Compound & Space group & Functional & Remark & Result \\
\hline
RuTi$_4$Ge & #11 & r2SCAN & the magnetic order is undecided & highest magnetic moment on any atom 0.25 μ_B; spontaneous magnetization 0.00 T; abs((N_↑ − N_↓)/(N_↑ + N_↓)) at E$_F$ 0.00 %; E(lowest non-FM order) − E(FM) -3 meV per magnetic atom \\
Mo$_3$VNa$_2$K$_2$O$_{12}$ & #9 & r2SCAN & - & highest magnetic moment on any atom 1.99 μ_B; spontaneous magnetization 0.00 T; E(lowest non-FM order) − E(FM) -24 meV per magnetic atom \\
U$_2$ZnO$_6$ & #150 & r2SCAN & - & highest magnetic moment on any atom 0.92 μ_B; spontaneous magnetization 0.00 T; E(lowest non-FM order) − E(FM) -6 meV per magnetic atom \\
Fe$_2$Zn$_3$GeS$_8$ & #39 & r2SCAN & - & highest magnetic moment on any atom 3.44 μ_B; spontaneous magnetization 0.00 T; E(lowest non-FM order) − E(FM) -452 meV per magnetic atom \\
Co2Hf2NbN5 & R-3m & r2SCAN & - & highest magnetic moment on any atom 1.93 μ_B; spontaneous magnetization 0.00 T; abs((N_↑ − N_↓)/(N_↑ + N_↓)) at E$_F$ 0.00 %; E(lowest non-FM order) − E(FM) -268 meV per magnetic atom \\
Pd$_2$CuF$_6$ & #14 & r2SCAN & - & highest magnetic moment on any atom 1.32 μ_B; spontaneous magnetization 0.00 T; E(lowest non-FM order) − E(FM) -67 meV per magnetic atom \\
Ni$_2$Cr$_3$C & #213 & r2SCAN & - & highest magnetic moment on any atom 1.99 μ_B; spontaneous magnetization 0.00 T; abs((N_↑ − N_↓)/(N_↑ + N_↓)) at E$_F$ 0.00 %; E(lowest non-FM order) − E(FM) -125 meV per magnetic atom \\
MnW$_4$Si$_2$ & #11 & r2SCAN & - & highest magnetic moment on any atom 3.56 μ_B; spontaneous magnetization 0.00 T; abs((N_↑ − N_↓)/(N_↑ + N_↓)) at E$_F$ 0.00 %; E(lowest non-FM order) − E(FM) -89 meV per magnetic atom \\
Fe$_4$MnN$_5$ & #82 & r2SCAN & - & highest magnetic moment on any atom 3.08 μ_B; spontaneous magnetization 0.00 T; abs((N_↑ − N_↓)/(N_↑ + N_↓)) at E$_F$ 0.00 %; E(lowest non-FM order) − E(FM) -233.6 meV per magnetic atom \\
NiVSb & #139 & r2SCAN & - & highest magnetic moment on any atom 1.42 μ_B; spontaneous magnetization 0.00 T; abs((N_↑ − N_↓)/(N_↑ + N_↓)) at E$_F$ 0.00 %; E(lowest non-FM order) − E(FM) -99 meV per magnetic atom \\
MnAgCs$_2$Cl$_6$ & #139 & HSE06 & - & highest magnetic moment on any atom 3.78 μ_B; spontaneous magnetization 0.16 T; E(lowest non-FM order) − E(FM) 9 meV per magnetic atom \\
SnCr$_2$Ge & #26 & r2SCAN & - & highest magnetic moment on any atom 3.36 μ_B; spontaneous magnetization 0.00 T; abs((N_↑ − N_↓)/(N_↑ + N_↓)) at E$_F$ 0.00 %; E(lowest non-FM order) − E(FM) -138 meV per magnetic atom \\
Ca2YP & P4/nmm & r2SCAN & - & highest magnetic moment on any atom 0.05 μ_B; spontaneous magnetization 0.04 T; abs((N_↑ − N_↓)/(N_↑ + N_↓)) at E$_F$ 15 % \\
ZnMoF5 & I-4 & r2SCAN+U & - & highest magnetic moment on any atom 1.75 μ_B; spontaneous magnetization 0.00 T; E(lowest non-FM order) − E(FM) -29.9 meV per magnetic atom \\
TiCu$_2$O$_4$ & #10 & r2SCAN & - & highest magnetic moment on any atom 0.60 μ_B; spontaneous magnetization 0.00 T; E(lowest non-FM order) − E(FM) -55 meV per magnetic atom \\
NiCo$_3$Fe$_4$ & #229 & r2SCAN & - & highest magnetic moment on any atom 3.09 μ_B; spontaneous magnetization 2.33 T; abs((N_↑ − N_↓)/(N_↑ + N_↓)) at E$_F$ 67 %; E(lowest non-FM order) − E(FM) 175 meV per magnetic atom \\